DFT results

## Ca3MgN (space group #221), P substituting for N (PN), 1-in-7 replacement
HISS results
DOS within ~0.4 eV of E_F: 0.472 states/eV per atom

## MgRh2PtB (space group #123), neutral Rh antisite on the Mg site (RhMg), simulation box of 30 atoms
r2SCAN meta-GGA results
DOS within ~0.4 eV of E_F: 0.703 states/eV per atom

## Y3AlO (space group #221)
r2SCAN meta-GGA results
DOS within ~0.4 eV of E_F: 0.565 states/eV per atom

## WPd6Zn (space group #123)
BLYP results
DOS within ~0.4 eV of E_F: 0.487 states/eV per atom

## In5GaP2Sb4 (space group #8), neutral In vacancy (VIn) (site 1 of 5), simulation box of 24 atoms
r2SCAN meta-GGA results
DOS within ~0.4 eV of E_F: 0.167 states/eV per atom

## RhBiS2 (space group #166), neutral Rh antisite on the Bi site (RhBi), simulation box of 28 atoms
HSE06 hybrid DFT results
DOS within ~0.4 eV of E_F: 0.025 states/eV per atom

## Sc4RuAg (space group #123), neutral Sc vacancy (VSc) (next to 4 Ag and 9 Sc), simulation box of 24 atoms
r2SCAN meta-GGA results
DOS within ~0.4 eV of E_F: 0.888 states/eV per atom

## Ca2IrRhGe4 (space group Amm2)
r²SCAN+SOC results
DOS within ~0.4 eV of E_F: 0.397 states/eV per atom